Simulation summary

Crystal  Symmetry  Theory  Result
BaAgScTe3  Cmcm, #63  HSE06  calculated minimum direct band gap 1.37 eV; calculated band-gap energy (incl. SOC) 0.79 eV; calculated direct band gap with SOC 1.12 eV
AgPbF4  I4/mcm, #140  HSE06  calculated minimum direct band gap 2.16 eV; calculated band-gap energy (incl. SOC) 2.03 eV